When orthorhombic SnGe5 (Imm2, #44) is calculated with rev-vdW-DF2, the density of states within about 0.2 eV of the Fermi level is 0.056 states/eV per atom.

When MnPTe3 (C2/m) is calculated with GGA-PBE, the density of states within about 0.2 eV of the Fermi level is 0.418 states/eV per atom and the largest spin moment on one atom is 2.630 μB.

When Sn3Ge6Si (R3m) (-1% biaxial strain in the (0001) plane) is calculated with LDA, the density of states within about 0.2 eV of the Fermi level is 0.041 states/eV per atom, the energy relative to the unstrained cell is 2.322 meV/atom and the mean in-plane stress, positive in tension is -1.457 GPa.

We ran GGA-PBEsol on tetragonal Pd6FeMn (P4/mmm, #123) (-0.75% biaxial strain in the (001) plane) and found that its density of states within about 0.2 eV of the Fermi level is 0.705 states/eV per atom, its spin polarisation near the Fermi level is -18.08 %, its largest spin moment on one atom is 3.793 μB, its energy relative to the unstrained cell is 1.116 meV/atom and its mean in-plane stress, positive in tension is -1.692 GPa.

When RbSn2PCl6 (P4/mmm) is calculated with GGA-PBE, the density of states within about 0.2 eV of the Fermi level is 1.536 states/eV per atom.

When orthorhombic MoIrO5 (Amm2, #38) (+2.4% biaxial strain in the (001) plane, other dimensions held) is calculated with rSCAN, the density of states within about 0.2 eV of the Fermi level is 0.278 states/eV per atom.

We ran GGA-PBEsol on cubic TiAgRb2F6 (Fm-3m, #225) (remark: doubtful: the average over energy may be far from the value at the Fermi level itself, and can even change the other way) and found that its density of states within about 0.2 eV of the Fermi level is 0.772 states/eV per atom.

When an isolated sheet of MoTiSe4 (on the lattice of WMoSe4) is calculated with GGA-PBE, the density of states within about 0.2 eV of the Fermi level is 0.550 states/eV per atom.

We ran PBE+D3(BJ) on TiPb2S4Se2 (P-3m1) (on the lattice of TiSn2S4Se2) and found that its density of states within about 0.2 eV of the Fermi level is 0.431 states/eV per atom.

When hexagonal ZnGeN2 (zinc germanium nitride) (P-6m2, #187) is calculated with LDA (remark: doubtful), the density of states within about 0.2 eV of the Fermi level is 0.339 states/eV per atom.

When cubic Ti2LaCaO6 (Fm-3m, #225) (on the lattice of CaLaRu2O6) is calculated with revPBE, the density of states within about 0.2 eV of the Fermi level is 0.287 states/eV per atom.

When rhombohedral HgPSe2 (R-3m, #166) (at 1 GPa) is calculated with r²SCAN, the density of states within about 0.2 eV of the Fermi level is 0.455 states/eV per atom and the mean Fermi velocity is 7.178 10⁵ m/s.

We ran r²SCAN on tetragonal TiBaGe (P4/nmm, #129) and found that its density of states within about 0.2 eV of the Fermi level is 1.208 states/eV per atom.

When hexagonal CoSi (cobalt monosilicide) (P63/mmc, #194) (started as NiAs type) is calculated with GGA-PBE, the density of states within about 0.2 eV of the Fermi level is 0.523 states/eV per atom, the mean Fermi velocity is 5.195 10⁵ m/s and the energy relative to the P213 structure is 238.1 meV/atom.

We ran optB88-vdW on rhombohedral TaVSi2 (R-3m, #166) and found that its density of states within about 0.2 eV of the Fermi level is 0.827 states/eV per atom and its mean Fermi velocity is 3.440 10⁵ m/s.

When orthorhombic ZnMn2S3 (Immm, #71) (+4.5% uniaxial strain along [001], other dimensions held) is calculated with GGA-PBEsol (remark: not the ground state), the density of states within about 0.2 eV of the Fermi level is 0.529 states/eV per atom, the spin polarisation near the Fermi level is -13.37 %, the largest spin moment on one atom is 3.918 μB, the energy relative to the unstrained cell is 11.04 meV/atom and the uniaxial stress, positive in tension is 4.929 GPa.

When In7Bi (P-6m2) is calculated with PBE+D3, the density of states within about 0.2 eV of the Fermi level is 0.515 states/eV per atom.

When rhombohedral TlRbYb2S2Se2 (R3m, #160) (-3.6% biaxial strain in the (0001) plane, other dimensions held) is calculated with GGA-PBEsol (remark: doubtful), the density of states within about 0.2 eV of the Fermi level is 1.492 states/eV per atom.

When monoclinic AlGa3N2P2 (Cm, #8) (-1.6% uniaxial strain along [010]) is calculated with LDA, the density of states within about 0.2 eV of the Fermi level is 0.046 states/eV per atom, the energy relative to the unstrained cell is 2.361 meV/atom and the uniaxial stress, positive in tension is -2.932 GPa.

When B2 AlSc (-1.2% biaxial strain in the (001) plane) is calculated with LDA, the density of states within about 0.2 eV of the Fermi level is 0.394 states/eV per atom, the mean Fermi velocity is 4.296 10⁵ m/s, the energy relative to the unstrained cell is 1.031 meV/atom and the mean in-plane stress, positive in tension is -0.726 GPa.

When cubic Ta (tantalum) (Im-3m, #229) (+4.5% biaxial strain in the (110) plane) is calculated with GGA-PBEsol, the density of states within about 0.2 eV of the Fermi level is 1.447 states/eV per atom, the mean Fermi velocity is 5.500 10⁵ m/s, the energy relative to the unstrained cell is 55.26 meV/atom and the mean in-plane stress, positive in tension is 9.651 GPa.

When trigonal GaBP2 (P-3m1, #164) is calculated with r²SCAN, the density of states within about 0.2 eV of the Fermi level is 0.283 states/eV per atom.

When orthorhombic FeSc3C4 (Immm, #71) is calculated with GGA-PBEsol, the density of states within about 0.2 eV of the Fermi level is 0.372 states/eV per atom, the spin polarisation near the Fermi level is -5.36 % and the largest spin moment on one atom is 0.646 μB.

When a sheet of SnIn2Te4 is calculated with LDA, the density of states within about 0.2 eV of the Fermi level is 0.247 states/eV per atom.

We ran LAK on trigonal ReSTe (P-3m1, #164) (on the lattice of WSTe) and found that its density of states within about 0.2 eV of the Fermi level is 0.694 states/eV per atom.

We ran GGA-PBEsol on L11 CuPt and found that its density of states within about 0.2 eV of the Fermi level is 0.445 states/eV per atom and its mean Fermi velocity is 7.140 10⁵ m/s.

We ran PBE+D3(BJ) on cubic Si4GeC3 (P-43m, #215) (remark: doubtful) and found that its density of states within about 0.2 eV of the Fermi level is 0.115 states/eV per atom.

We ran GGA-PBEsol on hexagonal TiS (titanium monosulfide) (P-6m2, #187) (+1% uniaxial strain along [0001]) (remark: doubtful) and found that its density of states within about 0.2 eV of the Fermi level is 0.182 states/eV per atom.

We ran GGA-PBE on orthorhombic CuSrOTe (Cmcm, #63) (remark: doubtful: it relaxed to a cell whose proportions differ from the given one's by over 8%) and found that its density of states within about 0.2 eV of the Fermi level is 0.557 states/eV per atom.

When trigonal V2HfC2Si (P3m1, #156) (-2.4% biaxial strain in the (0001) plane) is calculated with AM05, the density of states within about 0.2 eV of the Fermi level is 0.722 states/eV per atom.

We ran r²SCAN on Ni6Si2Ge (P-6) (at 5 GPa) and found that its density of states within about 0.2 eV of the Fermi level is 0.283 states/eV per atom.

When FeNiB (Fmmm) is calculated with PW91, the density of states within about 0.2 eV of the Fermi level is 0.793 states/eV per atom, the spin polarisation near the Fermi level is -14.52 % and the largest spin moment on one atom is 1.797 μB.